Computed values

Calculations on the HfZrSn (001) surface (P4/nmm) (7.9 Å thick film) with hybrid DFT (HSE06) (remark: doubtful: it includes the strain energy of another functional's geometry) yield an E$_{surf}$ of 1.1 J m-2.
Calculations on the Pb$_{4}$SSe$_{2}$Te (001) surface (C2/m) (14.2 Å thick film) with DFT (r2SCAN) yield an E$_{surf}$ of 0.4 J m-2.
With MACE-MPA-0 (machine-learned potential), we obtain for the (11-20) surface of Ta3WC3 (R3m) (4.6 Å film) an E$_{surf}$ of 2.8 J m-2.
Calculations on the ZrAg$_{4}$ (110) surface (I4/m) (13.9 Å thick film) with hybrid DFT (HSE06) (remark: doubtful: it includes the strain energy of another functional's geometry) yield an E$_{surf}$ of 1.2 J m-2.
With PET-OMat-S (machine-learned potential), we obtain for the Ta$_{8}$Nb$_{3}$ (110) surface (C2/m) (4.4 Å thick film) an E$_{surf}$ of 2.4 J m-2.
Calculations on the LaAgCu (001) surface (C2/m) (11.5 Å thick film) with WC (remark: doubtful: it includes the strain energy of another functional's geometry) yield an E$_{surf}$ of 1.2 J m-2.
With DFT (PBEsol), we obtain for the RbScGeBr$_{6}$ (11-20) surface (P312) (7.0 Å thick film) an E$_{surf}$ of 0.1 J m-2.
Calculations on the Ag$_{2}$CdSiS$_{4}$ (100) surface (I-42m) (8.3 Å thick film) with DFT (PBEsol) yield an E$_{surf}$ of 0.8 J m-2.